DFT results

1. Ag-Cu compound AgCu in P2$_1$/m, (001)-oriented surface, film thickness 12.0 Å: GGA-PBEsol work function Φ 4.49 eV
2. calcium scandium antimonide CaScSb in I4/mmm, (100)-oriented surface, film thickness 4.5 Å: vdW-DF-cx work function Φ 2.12 eV
3. barium gallium selenide Ba$_2$GaSe in Cmcm, (001)-oriented surface, film thickness 9.0 Å: SG4 (remark: doubtful: it includes the strain energy of another functional's geometry) surface energy per unit area 0.62 J/m^2
4. magnesium cadmium telluride MgCd$_6$Te$_7$ in R3m, Zn incorporated on the Cd sublattice (site 1 of 6), sublattice concentration 1/18: BLYP theoretical width of the largest electronic gap close to E$_F$ 0.767 eV, theoretical energy separation between the highest filled and lowest empty states 0.767 eV
5. Bi$_2$Ba$_5$OSe in P4/mmm, Sb incorporated on the Se sublattice, sublattice concentration 1/4: PET-OMat-S (machine-learned potential) substitutional energy 1.86 eV
6. YZrZn2 in Fm-3m, La substituting for Y, 1 in 8: vdW-DF3-opt1 DOS within ~0.4 eV of E$_F$ 0.916 states/eV per atom
7. RbCs$_2$AsF$_6$ in Fm$\bar{3}$m: r2SCAN+rVV10 volume per atom 20.5 Å³/atom
8. chalcostibite copper antimony disulfide in Pnma, I incorporated on the S sublattice (4-fold site), I doping level: 6.25%: HSE theoretical width of the largest electronic gap close to E$_F$ 0.652 eV, theoretical energy separation between the highest filled and lowest empty states 0.000 eV [expt.: undoped CuSbS2 (Pnma): band gap 1.5 eV]
9. Hf-Au compound Hf$_2$Au$_3$ in P4/nmm, (100)-oriented surface, film thickness 8.8 Å: GGA-PBEsol surface energy per unit area 2.14 J/m^2
10. Co-Ni-Cu compound Co$_2$NiCu in I$\bar{4}$m2: MACE-MPA-0 (machine-learned potential) minimum optical phonon frequency ω$_{min}$ at the Γ point (imaginary modes negative) 170.4 1/cm
11. Sc-Ir-Rh compound Sc$_4$Ir$_2$Rh in R$\bar{3}$m, (0001)-oriented surface, film thickness 14.6 Å: r²SCAN work function Φ 2.84 eV
12. TiV2Mo, (110) film, about 9 Å thick, with Ta for the outermost Ti: GGA-PBEsol work function Φ 4.79 eV
13. Rh-Pt compound Rh$_2$Pt in P$\bar{3}$m1, (0001)-oriented surface, film thickness 13.2 Å: TM theoretical band gap 0.00 eV
14. LaBaNO in R3m, neutral interstitial Li, 28-atom supercell: r2SCAN+D4 theoretical width of the largest electronic gap close to E$_F$ 1.116 eV, theoretical energy separation between the highest filled and lowest empty states 0.000 eV
15. Zr5Se4 in I4/m: r²SCAN ΔE$_f$ -1.29 eV atom⁻¹
16. In$_2$CrSbO$_8$ in Cmmm, S incorporated on the O sublattice (next to 1 Cr), sublattice concentration 1/16: GGA-PBEsol theoretical energy separation between the highest filled and lowest empty states 0.000 eV